Computed values

F-43m CdS(110) on I-42d CuInSe2(110) by r²SCAN+rVV10 with dielectric-dependent hybrid r²SCAN band edges (remark: this method missed its lab check) => CBO (film − the substrate) 0.40 eV [observed: the interface of CdS with CuInSe2: conduction band offset 0.31 eV (in size, (001) face, CdS on decapped CuInSe2(001), photoemission)]
cubic Co2MnSi(111) grown on trigonal HfTe2(0001) by r²SCAN+rVV10 => work of separation W_sep 2.01 J/m2, shortest nearest-neighbour distance across the interface 2.54 Å, work function difference (film minus the substrate) -0.88 eV
α-Ta(110) grown on wurtzite-derived Mg2PN3(100) by r²SCAN+rVV10 (remark: this method failed a lab check: work of separation) => work of separation W_sep 1.76 J/m2
hexagonal MgB2(10-10) grown on tetragonal AgInS2(101) by r²SCAN+rVV10 => shortest nearest-neighbour distance across the interface 2.28 Å, interfacial dipole shift -0.82 eV